Computed values

[r²SCAN] VNiGe (Pnma), (210) surface: r2SCAN E_ads(CH4, molecular) = -0.14 eV